First-principles data

Calculations on CdNiO2 (space group R-3m) (start: HSE06) with spin-polarised G0W0 from HSE06 yield a HSE06+G0W0 offset of the lowest empty d level above the conduction band minimum of 2.27 eV. With spin-polarised G0W0 from HSE06, we obtain for CaMn2F6 (space group P-3m1) (start: HSE06) a HSE06+G0W0 offset of the lowest empty d level above the conduction band minimum of 2.39 eV. With spin-polarised G0W0 from HSE06, we obtain for HgNiO2 (space group R-3m) (start: HSE06) a HSE06+G0W0 offset of the lowest empty d level above the conduction band minimum of 3.00 eV. With spin-polarised G0W0 from HSE06, we obtain for Y2CuO4 (space group Cmce) a HSE06+G0W0 offset of the lowest empty d level above the conduction band minimum of 0.00 eV. With spin-polarised G0W0 from HSE06, we obtain for MnPoO3 (space group Pnma) (start: HSE06) a HSE06+G0W0 offset of the lowest empty d level above the conduction band minimum of 2.80 eV. With spin-polarised G0W0 from HSE06, we obtain for Cu3MnInSnO6 (space group C2) (start: HSE06) a HSE06+G0W0 offset of the lowest empty d level above the conduction band minimum of 3.40 eV. With spin-polarised G0W0 from HSE06, we obtain for CuMgNiO3 (space group Cm) (start: HSE06) a HSE06+G0W0 offset of the lowest empty d level above the conduction band minimum of 0.00 eV. Calculations on HgNi3O4 (space group P63/mmc) with spin-polarised G0W0 from HSE06 yield a HSE06+G0W0 offset of the lowest empty d level above the conduction band minimum of 3.66 eV. With spin-polarised G0W0 from HSE06, we obtain for LiFeCr4S8 (space group F-43m) (start: HSE06) a HSE06+G0W0 offset of the lowest empty d level above the conduction band minimum of 0.00 eV. Calculations on Ni(SCN)2 (space group C2/m) with spin-polarised G0W0 from HSE06 yield a HSE06+G0W0 offset of the lowest empty d level above the conduction band minimum of 0.00 eV.